DFT results

We ran ωB97M-V//ωB97X-D3(BJ) on gaseous HfOCl (name: chlorooxohafnium) and found that its Hf 6s weight in the hole orbital created by vertical ionization is 63 %, its Hf 5d weight in the hole orbital created by vertical ionization is 23 %, its share of the vertical-ionization hole orbital not accounted for by the isolated atoms' occupied shells is 10 % and its root-mean-square (RMS) radius of the orbital from which the electron is removed in vertical ionization is 1.8 angstrom. When In-site P in bixbyite In2O3 (space group No. 206) (charge +2, on the In site with 6 O at 2.13 to 2.23 Å, atom: O with 1 P at 1.56 Å, 1.6 Å from the defect) is calculated with r²SCAN, the ground-state partial charge on oxygen from Bader analysis is -1.50 e and the change in O Bader charge relative to the perfect crystal is -0.21 e. When a Ga-on-As antisite in GaAs (q = -2) is calculated with r²SCAN, the Q_Ga (Bader, single atom at r = 0.0 Å from the defect centre) is -0.05 e, the mean Bader charge per atom for 4 Ga atoms lying 2.4 Å from the defect center is 0.44 e and the mean Bader charge per atom for 11 As atoms lying 4.0 Å from the defect center is -0.67 e. When the reaction Cu(HCOO)2* → Cu(HCOO)2(g) at the added Cu atom (originally bonded to 3 Cu) on (111) surface of copper with one adatom (cell area 1.37 nm²) is calculated with r²SCAN+rVV10 (remark: not checked against measurements; a state may be metastable), the ΔE_des of the etch product is 2.80 eV. We ran ωB97M-V//ωB97X-D3(BJ) on the gas-phase dissociation HfCp(OMe)⁺ → Hf(OMe)⁺ + Cp (remark: not checked against measurements) and found that its dissociation energy at 0 K is 4.45 eV. We ran HSE06-D3(BJ)//r²SCAN+rVV10 on the reaction Zr(CH3)4* → Zr vacancy + Zr(CH3)4(g) at a top Zr atom (originally bonded to 6 F) on beta-ZrF4 (100) (cell area 1.54 nm²) (remark: not checked against measurements) and found that its ΔE_des of the etch product is 1.96 eV. We ran r²SCAN on an unsupported (10-10) film with a thickness of 1.17 nm, made of Ru (space group No. 194) (10 atomic layers thick, both Ru surface layers 0.78 Å above the subsurface layer as cut, current in the [0001] direction at 300 K) (remark: not checked against measurements; magnetic here, unlike the bulk, perhaps spuriously; functionals differ widely on its moments) and found that its Sharvin conductance per unit width with EF shifted by -0.2 eV is 17.0 G₀/nm, its Sharvin conductance per unit width with EF shifted by -0.1 eV is 17.1 G₀/nm, its Sharvin conductance per unit width with EF shifted by +0.1 eV is 15.5 G₀/nm and its Sharvin conductance per unit width with EF shifted by +0.2 eV is 15.6 G₀/nm. When the gas-phase dissociation PH2(OtBu)⁺ → PH2⁺ + OtBu is calculated with ωB97M-V//ωB97X-D3(BJ) (remark: not checked against measurements), the dissociation energy at 0 K is 4.66 eV. We ran rev-vdW-DF2 on subsurface interstitial O under the Al-terminated Al3Ti(110) surface (the most weakly bound atom of an adsorbed layer of 5.7 O atoms/nm² (4 per cell), with the others left on the surface, most stable site 2.15 to 4.3 Å deep) (remark: this method missed its lab check on pure metals; reference state: metastable, as a structure with another adatom moved lies lower) and found that its energy relative to the O adatom is 1.48 eV. When wurtzite AlN containing 33.3 at.% scandium relative to total cations ((0001) epitaxial film, biaxial strain of -1%, alloy modelled by one Al32Sc16N48 SQS, spatially uniform P reversal passing through hexagonal BN-like layers) is calculated with DFT-LDA, the spontaneous polarization Ps (half the switched charge along c) is 116.3 μC/cm². We ran transition-state theory on r²SCAN+rVV10 on HfCl4 adsorbed on a full inhibitor layer of 1,3-dimethylimidazol-2-ylidene (bound by IMe + H* → C5H9N2*; 0.7 per nm²) on amorphous SiO2 surface with an OH density of 4.1 nm⁻² (supercell area of 1.45 nm²) (remark: not checked against measurements; one patch of a glass that a learned potential made; the slab has a lower form; with estimated vibrations) and found that its Arrhenius Ea for molecular desorption at 250 °C is 2.38 eV, its lg(A/s⁻¹) for desorption of the undissociated molecule, T = 250 °C is 18.0, its decadic logarithm of the molecular desorption rate constant in s⁻¹ at 150 °C is -10.4, its decadic logarithm of the molecular desorption rate constant in s⁻¹ at 250 °C is -4.9 and its decadic logarithm of the molecular desorption rate constant in s⁻¹ at 350 °C is -1.3. When a Ga atom (bonded to 6 O at 1.92 to 2.14 Å) in amorphous indium gallium oxide with an atomic In:Ga ratio of 1:2 (non-defective cell, melt-quench realization 1) is calculated with HSE06 on r²SCAN geometries (remark: such values missed their lab check; a learned potential made the glass), the C_Q (e²qQ/h) of ⁷¹Ga is -14.6 MHz. When the Rh_4 cluster supported on bare rutile TiO2(110) (energetically best arrangement flat on the substrate) is calculated with r²SCAN+rVV10 (remark: depends on the slab's thickness), the closest Rh···Rh contact within the cluster is 2.35 angstrom, the min. distance to a surface oxygen atom is 2.15 angstrom, the Bader charge transfer from the cluster to the support (positive when the cluster loses electrons) is 0.77 e, the Σm_Hirshfeld over the cluster atoms (spin only) is 4.0 μB and the adhesion energy relative to the free cluster frozen in its supported geometry (positive = bound) is 5.77 eV. We ran LAK on r²SCAN geometries on a Ga atom (bonded to 4 O at 1.80 to 1.90 Å) in reduced-density amorphous InGaZnO4 (ρ = 5.24 g cm⁻³) (non-defective cell, melt-quench realization 1) (remark: such values missed their lab check; a learned potential made the glass; the sign means little, as η is near 1) and found that its C_Q (e²qQ/h) of ⁷¹Ga is 20.0 MHz. When HCOOH on unpassivated RuO2(110) (coverage 0.85 per nm², reacted: split into CHO2 (on Ru) and H (on O), 1 O-H bond opened) is calculated with vdW-DF2 (remark: the same calculation in r2SCAN+rVV10 missed its lab check; other products may be lower), the reactive adsorption energy E_ads vs. gas-phase adsorbate (more negative = stronger binding) is -2.29 eV. When SrTiO3 in its perovskite form ((111)-oriented film under 0% biaxial strain, space group R3c) is calculated with r²SCAN+rVV10 (remark: not checked against measurements; its symmetry isn't settled), the fractional contribution of oxygen to the valence band edge is 0.98 and the CBM Ti fraction is 0.93.